Calculated properties

We ran HISS on the v$_\text{O}$-Sn$_\text{Hf}$ associate in monoclinic HfO$_{2}$ in P2$_{1}$/c, #14 (on the O site with 3 Hf neighbours at a mean 2.08 Å, net spin 0 μB at charge +2 and 1 μB at charge +1, in a metastable form at charge +1) (remark: one charge is never the lowest (negative U); the host also self-traps holes; such values missed their lab check) and found that its spectral width of the emission at T = 0 K (h⁺ capture, initial q = +1) is 0.58 eV.